DFT results

r2SCAN gives an O atom (bonded to 3 In; 3.28 Å from the defect) at an O vacancy holding two H (charge +2; as one H on metal and a hydroxyl; the missing O was bonded to 3 In; nearest metals In at 2.2 Å, In at 2.3 Å, In at 2.4 Å, In at 3.2 Å and In at 3.2 Å) in In2O3 in the amorphous phase (remark: not checked against measurements; a learned potential made the glass; without the cell's charged background, about 0.2 eV higher per unit of positive charge; with the core hole its sign may differ) an initial-state O 1s binding energy relative to the average for oxygen in the defect-free film of 0.03 eV and a change in the atom's initial-state O 1s binding energy on introducing the defect of -0.01 eV. PBEsol gives the band of the antisymmetric Si-O stretch of O bonded to C and Si (mixed with the skeletal bend at Si bonded to C and three O; 2 modes per cell) at the reacting site after the step O-H* + Si(nPr)(OMe)3 → O-Si(nPr)(OMe)2* + MeOH on α-cristobalite SiO2(101) with 4.9 single silanols per nm² (1.6 nm² cell) (remark: such values missed their lab check in r2SCAN+rVV10; the product may have lower forms) an intensity-weighted harmonic frequency ΣI_iω_i/ΣI_i of 787 1/cm. r2SCAN+rVV10 gives initially bare Si(111), with adatoms and rest atoms (2×2), after adsorbing 10.4 Br per nm² (1.53 nm² cell) (remark: a rebuilt layer, which a real surface needn't reach) a Q_Bader (mean, before modification) of surface Si that ends up bonded to 1 added Br of 0.01 e, an avg. Bader partial charge, surface Si carrying 1 added Br, after modification of 0.58 e, an average initial length of the Si–Si back bonds left unbroken by the modification, for surface Si atoms that bond to 1 added Br of 2.385 Å and a final mean length of surviving Si–Si back bonds at surface Si coordinated by 1 added Br of 2.346 Å. r2SCAN predicts that a nitrogen dopant on an oxygen site neighboring a titanium dopant on a hafnium site (N_O–Ti_Hf) in ferroelectric orthorhombic HfO2 (charge +1, at a 3-fold site of O, C1 symmetry) has a N–O bond length at the defect of 1.510 Å and a total spin moment m_spin of 0 μB. rev-vdW-DF2 predicts that the CsCl-type RuAl(110) / one sheet of h-BN / CsCl-type RuAl(110) junction (listed from the bottom up, matched at 5:12:5 surface cells, strained by up to 1.4%, each crystal's close-packed rows turned from the last one's by 5° then 5°, taking the sheet's zigzag rows) (remark: the same calculation in r2SCAN missed its lab check; an idealized interface; a layer is distorted or partly rebuilt) has a work of adhesion (between the lower RuAl and the h-BN) of 0.78 J/m². r2SCAN on r2SCAN+rVV10 geometries gives one Kr atom in amorphous GeSe2 (at one cell's lowest site, centred 1.89 Å from the nearest atom of the undisturbed glass, closest contact Kr to Se 3.53 Å) (remark: not checked against measurements; a learned potential made the glass; counted from a lower form of the glass) a solution energy E_sol (gas-phase reference, negative = bound) of 0.08 eV. r2SCAN + Landauer transport predicts that the Σ7 (321) symmetric tilt boundary about [-111] in CsCl-type NiAl with manganese in place of nickel (3.26 solute atoms per nm²) (remark: this method missed its lab check on pure metals' clean boundaries; the functionals differ widely on the added resistance; what a magnetic solute adds depends strongly on the functional; may not be converged) has a segregation-induced change in GB specific resistance of 0.059 fΩ m², an ASR (area-specific resistance) of 0.798 fΩ m², a mean electron reflection probability of 45.5 % and a Landauer conductance per unit area of 0.5702 ×10¹⁵ S/m². r2SCAN predicts that a palladium dopant on a tantalum site (Pd_Ta) in ferroelectric TaLiO3 [R3c] has a Pd–O nearest-neighbour bond length for charge +2 of 1.96 Å, an off-center displacement of Pd (charge state +2) of 0.13 Å, a Pd–O nearest-neighbour bond length for charge +1 of 1.93 Å, an off-center displacement of Pd (charge state +1) of 0.08 Å, a Pd–O nearest-neighbour bond length for charge 0 of 1.90 Å and an off-center displacement of Pd (charge state 0) of 0.09 Å. rev-vdW-DF2 predicts that Si2H6(ads) → SiH3SiH2(ads) + H(ads) on Mo3Si(110) (Si termination, I precoverage 5.9 nm⁻²) (1.35 nm² cell) (remark: this method missed its lab check on clean surfaces' barriers; it may split as it lands; getting through the layer probably has a higher barrier) has a reaction barrier measured from the adsorbed reactant of 0.43 eV. optB88-vdW//rev-vdW-DF2 gives the reaction SiCl3N(C(CH3)(NCH(CH3)2))(CH(CH3)2)* → SiCl2N(C(CH3)(NCH(CH3)2))(CH(CH3)2)* + Cl* on Ni/Si-terminated NiSi(010) (axes b < a < c) (remark: the same calculation in rev-vdW-DF2 missed its lab check; a lower, chelated state may have been missed) a reaction barrier measured from the adsorbed reactant of 0.59 eV. DD-RSH-CAM gives an interstitial argon atom (Ar_i) in ferroelectric Ta2Bi2SrO9 (remark: the carriers may be the host's own; a lower state may be missing; the guest may have taken a host atom's site; this method missed its lab check) a highest stable charge state of 2 e. r2SCAN gives a Zn atom (bonded to 4 O; 2.00 Å from the defect) at an O vacancy (charge +2; the missing O was bonded to 1 In and 3 Zn; nearest metals Zn at 2.0 Å, Zn at 2.0 Å, In at 2.4 Å, Zn at 2.5 Å and Zn at 2.9 Å) in amorphous 1:3:6 indium-gallium-zinc oxide (remark: not checked against measurements; a learned potential made the glass; without the cell's charged background, about 0.2 eV higher per unit of positive charge; with the core hole its sign may differ) an initial-state Zn 1s binding energy relative to the average for zinc in the defect-free film of 0.34 eV and a change in the atom's initial-state Zn 1s binding energy on introducing the defect of 0.34 eV. r2SCAN with semicore states gives a Zn atom (bonded to 5 O at 1.94 to 2.33 Å) in amorphous 5:1:6 indium-gallium-zinc oxide (defect-free, quenched sample 5) (remark: such values missed their lab check; a learned potential made the glass) a ⁶⁷Zn quadrupolar coupling constant C_Q of -22.9 MHz. LAK on r2SCAN geometries gives an O atom (bonded to 3 Ga and 1 Zn; 2.80 Å from the defect) at an O vacancy holding one H (charge +1; as H on metal; the missing O was bonded to 2 Ga and 1 Zn; nearest metals Ga at 1.9 Å, Ga at 1.9 Å, Zn at 2.3 Å, Zn at 3.6 Å and Zn at 3.7 Å) in amorphous 1:4:1 indium-gallium-zinc oxide (remark: such values missed their lab check; a learned potential made the glass) an oxygen-17 quadrupolar coupling C_Q of -2.77 MHz. LAK on r2SCAN geometries predicts that an O atom (neighbours Ga at 1.82 Å (which has 4 O), Ga at 1.86 Å (4 O), Zn at 1.93 Å (3 O); 2.8 Å from the defect) at an O vacancy holding one H (charge +1; as H on metal; the missing O was bonded to 2 Ga and 1 Zn; nearest metals Ga at 1.8 Å, Zn at 2.0 Å, Ga at 3.1 Å, Ga at 3.5 Å and Zn at 3.6 Å) in amorphous oxide of Ga and Zn in the atomic ratio 1:1 (remark: such values missed their lab check; a learned potential made the glass) has an oxygen-17 quadrupolar coupling C_Q of 4.98 MHz and an asymmetry parameter η of the electric field gradient tensor of 0.26. r2SCAN on HSE06 geometries predicts that a nitrogen dopant on an oxygen site neighboring a scandium dopant on a zirconium site (N_O–Sc_Zr) in baddeleyite (ZrO2) (charge -1, spin 1/2, on the O site with 4 Zr at a mean 2.21 Å, about C1 symmetry, nucleus: N with 3 Zr at 2.15 to 2.21 Å and 1 Sc at 2.56 Å, part of the defect and with the most spin) (remark: this charge is never the stable one; in a test radical the isotropic part was over 25% off the all-electron value) has an a_iso(¹⁴N) of 38.7 MHz and a dipolar hyperfine coupling T of ¹⁴N (A∥ = A_iso + 2T) of 35.3 MHz.